Formula  System  Theory  Remark  Result
scission of the Si-N bond of Si(OH)3-N(SiH3)2 (a Si3N4 model cluster) by OH⁻ in aqueous solution  3 further explicit waters, etchant at 1 mol/L, an alternative to the lowest path found, associative path  r²SCAN-D4/SMD//B3LYP-D4  this method missed its lab check; ωB97M-V's Si-N barriers are far below those from measured etch rates  effective activation Gibbs energy at 25 °C (maximum rise above the lowest preceding minimum, reactants included) 84.7 kJ mol⁻¹
the aqueous cleavage of the Ge-H bond of GeH(GeH3)F-H (a cluster model of germanium) by OH⁻  3 further explicit waters, etchant at 1 mol/L, associative path  PBE0-D3(BJ)/SMD//B3LYP-D4  this method missed its lab check; rough, as its top isn't a saddle; ωB97M-V's barriers for Ge and SiGe are far above those from measured etch rates  effective activation Gibbs energy at 25 °C (maximum rise above the lowest preceding minimum, reactants included) 94.3 kJ mol⁻¹; log10 of the pseudo-first-order Eyring rate constant per bond in s⁻¹ at 25 °C and 1 mol/L etchant -3.7
aqueous cleavage of the Sn-O bond of Sn(CH3)(OH)2-OSn(OH)2CH3 (a cluster model of a tin-oxo resist) by acetic acid  3 further explicit waters, etchant at 1 mol/L, an alternative to the lowest path found, a path on which the metal first binds the new group  ωB97M-V/SMD//B3LYP-D4  this method missed its lab check; rough, as a constrained structure stands in for a saddle; the metal has fewer neighbors than in many solids, so may react far more easily than its film; the metal may hold too few waters; ωB97M-V's barriers on metals are below measured ones; forms with a further bridge, which can be much lower, were left out  effective activation Gibbs energy at 25 °C (maximum rise above the lowest preceding minimum, reactants included) 30.5 kJ mol⁻¹
OH⁻-induced splitting of Si(OH)2F-OSiH3 (SiO2 model cluster) at its Si–O bond under aqueous conditions  3 further explicit waters, etchant at 1 mol/L, an alternative to the lowest path found, associative path  ωB97M-V/SMD//B3LYP-D4  this method missed its lab check  effective activation Gibbs energy at 25 °C (maximum rise above the lowest preceding minimum, reactants included) 61.3 kJ mol⁻¹
the aqueous oxidation of the Ge-Ge bond of Ge(SiH3)2(OH)-GeH3 (a cluster model of SiGe) by H2O2  3 further explicit waters, etchant at 1 mol/L, one-step oxidation  LC-ωPBE-D3(BJ)/SMD//B3LYP-D4  this method missed its lab check; B3LYP-D4 and ωB97M-V disagree, so the saddle may be misplaced; ωB97M-V's barriers for Ge and SiGe are far above those from measured etch rates  effective activation Gibbs energy at 25 °C (maximum rise above the lowest preceding minimum, reactants included) 193.0 kJ mol⁻¹; log10 of the pseudo-first-order Eyring rate constant per bond in s⁻¹ at 25 °C and 1 mol/L etchant -21.0
splitting of Si(OSiH3)3–CH3 (a cluster mimicking low-k organosilica) at the Si–C bond by NH2O⁻ under aqueous conditions  3 further explicit waters, etchant at 1 mol/L, associative path  r²SCAN-D4/SMD//B3LYP-D4  this method missed its lab check; B3LYP-D4 and ωB97M-V disagree, so the saddle may be misplaced  effective activation Gibbs energy at 25 °C (maximum rise above the lowest preceding minimum, reactants included) 114.0 kJ mol⁻¹; log10 of the pseudo-first-order Eyring rate constant per bond in s⁻¹ at 25 °C and 1 mol/L etchant -7.2
aqueous GeH2(SiH3)-OH + F⁻ reaction (Ge–O cleavage, SiGe cluster model)  3 further explicit waters, etchant at 1 mol/L, an alternative to the lowest path found, associative path  ωB97M-V/SMD//B3LYP-D4  this method missed its lab check; rough, as a constrained structure stands in for a saddle  effective activation Gibbs energy at 25 °C (maximum rise above the lowest preceding minimum, reactants included) 88.1 kJ mol⁻¹
cleavage of the Ge–Si bond by NH3 in water for the Ge(SiH3)(OH)2-SiH3 cluster model of SiGe  3 further explicit waters, etchant at 1 mol/L, an alternative to the lowest path found, associative path  ωB97M-V/SMD//B3LYP-D4  this method missed its lab check; ωB97M-V's barriers for Ge and SiGe are far above those from measured etch rates  effective activation Gibbs energy at 25 °C (maximum rise above the lowest preceding minimum, reactants included) 141.6 kJ mol⁻¹
aqueous cleavage of the Si-N bond of Si(SiH3)(NH2)2-NHSiH3 (a cluster model of silicon-rich nitride) by F⁻  3 further explicit waters, etchant at 1 mol/L, associative path  ωB97M-V/C-PCM//B3LYP-D4  this method missed its lab check; the vibrations don't confirm a saddle; ωB97M-V's Si-N barriers are far below those from measured etch rates  effective activation Gibbs energy at 25 °C (maximum rise above the lowest preceding minimum, reactants included) 83.8 kJ mol⁻¹; log10 of the pseudo-first-order Eyring rate constant per bond in s⁻¹ at 25 °C and 1 mol/L etchant -1.9
the aqueous cleavage of the Ta-O bond of TaO(OH)2-OTaO(OH)2 (a cluster model of Ta2O5) by NH2OH (by its O)  3 further explicit waters, etchant at 1 mol/L, an alternative to the lowest path found, a path on which the metal first binds the new group  PBE0-D3(BJ)/SMD//B3LYP-D4  this method missed its lab check; the metal has fewer neighbors than in many solids, so may react far more easily than its film; the metal may hold too few waters; ωB97M-V's barriers on metals are below measured ones; forms with a further bridge, which can be much lower, were left out  effective activation Gibbs energy at 25 °C (maximum rise above the lowest preceding minimum, reactants included) 51.0 kJ mol⁻¹
H3PO4-promoted hydrolytic cleavage of the Si–N bond of Si(OSiH3)2(OH)-NHSiH3 (a cluster representing silicon oxynitride) in water  3 further explicit waters, etchant at 1 mol/L, associative path  r²SCAN-D4/SMD//B3LYP-D4  this method missed its lab check; ωB97M-V's Si-N barriers are far below those from measured etch rates  effective activation Gibbs energy at 25 °C (maximum rise above the lowest preceding minimum, reactants included) 58.3 kJ mol⁻¹; log10 of the pseudo-first-order Eyring rate constant per bond in s⁻¹ at 25 °C and 1 mol/L etchant 2.6
breaking of the Si-O bond in a cluster model of SiO2, Si(OH)2F-OSiH3, by aqueous H2O2 along a pathway that preserves the latter's O-O bond  3 further explicit waters, etchant at 1 mol/L, associative path  PBE0-D3(BJ)/SMD//B3LYP-D4  this method missed its lab check  effective activation Gibbs energy at 25 °C (maximum rise above the lowest preceding minimum, reactants included) 78.8 kJ mol⁻¹; log10 of the pseudo-first-order Eyring rate constant per bond in s⁻¹ at 25 °C and 1 mol/L etchant -1.0
the aqueous cleavage of the Si-N bond of Si(OSi(OH)3)(OH)2-NHSiH3 (a cluster model of nitride with silica on it) by H3PO4  3 further explicit waters, etchant at 1 mol/L, associative path  LC-ωPBE-D3(BJ)/SMD//B3LYP-D4  this method missed its lab check; ωB97M-V's Si-N barriers are far below those from measured etch rates  effective activation Gibbs energy at 25 °C (maximum rise above the lowest preceding minimum, reactants included) 28.6 kJ mol⁻¹; log10 of the pseudo-first-order Eyring rate constant per bond in s⁻¹ at 25 °C and 1 mol/L etchant 7.8
HF-induced splitting of Si(OSiH3)2(OH)-OH (SiO2 model cluster) at its Si–O bond with H3O⁺ as co-reactant under aqueous conditions  3 further explicit waters, etchant at 1 mol/L, its parts already together, associative path  PBE0-D3(BJ)/SMD//B3LYP-D4  this method missed its lab check  effective activation Gibbs energy at 25 °C (maximum rise above the lowest preceding minimum, reactants included) 73.2 kJ mol⁻¹; decadic logarithm of the Eyring–Polanyi rate per bond in s⁻¹ at 25 °C with the pre-formed etchant complex at 1 mol dm⁻³ 0.0
water attack on cluster-modeled SnO2 (Sn(OH)3-OSn(OH)3) with Sn-O bond rupture in aqueous solution  1 further explicit water, in pure water, hydrolysis  LC-ωPBE-D3(BJ)/SMD//B3LYP-D4  this method missed its lab check; the metal has fewer neighbors than in many solids, so may react far more easily than its film; the metal may hold too few waters; ωB97M-V's barriers on metals are below measured ones; forms with a further bridge, which can be much lower, were left out  effective activation Gibbs energy at 25 °C (maximum rise above the lowest preceding minimum, reactants included) 32.2 kJ mol⁻¹; log10 of the per-bond transition state theory rate in s⁻¹ at 25 °C in pure H2O 7.2
the aqueous cleavage of the Zr-O bond of Zr(OH)3-OZr(OH)3 (a cluster model of ZrO2) by HF2⁻ with NH4⁺  3 further explicit waters, etchant at 1 mol/L, its parts already together, a path on which the metal first binds the new group  r²SCAN-D4/SMD//B3LYP-D4  this method missed its lab check; rough, as its top isn't a saddle; the metal has fewer neighbors than in many solids, so may react far more easily than its film; the metal may hold too few waters; ωB97M-V's barriers on metals are below measured ones; forms with a further bridge, which can be much lower, were left out  effective activation Gibbs energy at 25 °C (maximum rise above the lowest preceding minimum, reactants included) 47.6 kJ mol⁻¹; decadic logarithm of the Eyring–Polanyi rate per bond in s⁻¹ at 25 °C with the pre-formed etchant complex at 1 mol dm⁻³ 4.4
wet-etch reaction in which NH3 in water breaks the Si-Si bond of silicon modeled as a Si(OH)3-SiH3 cluster  3 further explicit waters, etchant at 1 mol/L, associative path  ωB97M-V/C-PCM//B3LYP-D4  this method missed its lab check  effective activation Gibbs energy at 25 °C (maximum rise above the lowest preceding minimum, reactants included) 96.7 kJ mol⁻¹; log10 of the pseudo-first-order Eyring rate constant per bond in s⁻¹ at 25 °C and 1 mol/L etchant -4.2
the aqueous oxidation of the Si-H bond of Si(GeH3)(OH)2-H (a cluster model of SiGe) by H2O2  3 further explicit waters, etchant at 1 mol/L, an alternative to the lowest path found, multistep oxidation  LC-ωPBE-D3(BJ)/SMD//B3LYP-D4  this method missed its lab check  effective activation Gibbs energy at 25 °C (maximum rise above the lowest preceding minimum, reactants included) 145.8 kJ mol⁻¹
the aqueous cleavage of the Si-O bond of Si(OH)2-O in the ring Si(OH)2O(Si(OH)2O)2 (a cluster model of strained SiO2) by F⁻  3 further explicit waters, etchant at 1 mol/L, associative path  PBE0-D3(BJ)/SMD//B3LYP-D4  this method missed its lab check  effective activation Gibbs energy at 25 °C (maximum rise above the lowest preceding minimum, reactants included) 59.7 kJ mol⁻¹; log10 of the pseudo-first-order Eyring rate constant per bond in s⁻¹ at 25 °C and 1 mol/L etchant 2.3
aqueous cleavage of the Si-O bond of Si(CH2SiH3)(OH)2-OSiH3 (a cluster model of a low-k film or a silane's monolayer) by HF2⁻  3 further explicit waters, etchant at 1 mol/L, associative path  ωB97M-V/SMD//B3LYP-D4  this method missed its lab check; a lower path may exist  effective activation Gibbs energy at 25 °C (maximum rise above the lowest preceding minimum, reactants included) 78.1 kJ mol⁻¹; log10 of the pseudo-first-order Eyring rate constant per bond in s⁻¹ at 25 °C and 1 mol/L etchant -0.9; log_10 of the per-bond second-order Eyring rate constant (M⁻¹ s⁻¹) at 25 °C in the dilute limit -0.9
aqueous cleavage of the Si-P bond of SiH2(OH)-PH2 (a cluster model of phosphorus-doped silicon) by water  3 further explicit waters, in pure water, associative path  r²SCAN-D4/SMD//B3LYP-D4  this method missed its lab check  effective activation Gibbs energy at 25 °C (maximum rise above the lowest preceding minimum, reactants included) 82.8 kJ mol⁻¹; log10 of the per-bond transition state theory rate in s⁻¹ at 25 °C in pure H2O -1.7
cleavage of the Si–O bond by HF in water for the Si(OH)F2-OSi(OH)3 cluster model of SiO2  3 further explicit waters, etchant at 1 mol/L, associative path  r²SCAN-D4/SMD//B3LYP-D4  this method missed its lab check  effective activation Gibbs energy at 25 °C (maximum rise above the lowest preceding minimum, reactants included) 26.1 kJ mol⁻¹; log10 of the pseudo-first-order Eyring rate constant per bond in s⁻¹ at 25 °C and 1 mol/L etchant 8.2
aqueous Si(OSiH3)2F-OSiH3 + F⁻ reaction (Si–O cleavage, SiO2 cluster model)  3 further explicit waters, etchant at 1 mol/L, an alternative to the lowest path found, associative path  ωB97M-V/C-PCM//B3LYP-D4  this method missed its lab check  effective activation Gibbs energy at 25 °C (maximum rise above the lowest preceding minimum, reactants included) 80.7 kJ mol⁻¹
aqueous cleavage of the Si-N bond of Si(OSi(OH)3)(OH)2-NHSiH3 (a cluster model of nitride with silica on it) by HF2⁻  3 further explicit waters, etchant at 1 mol/L, an alternative to the lowest path found, associative path  PBE0-D3(BJ)/SMD//B3LYP-D4  this method missed its lab check; ωB97M-V's Si-N barriers are far below those from measured etch rates  effective activation Gibbs energy at 25 °C (maximum rise above the lowest preceding minimum, reactants included) 43.7 kJ mol⁻¹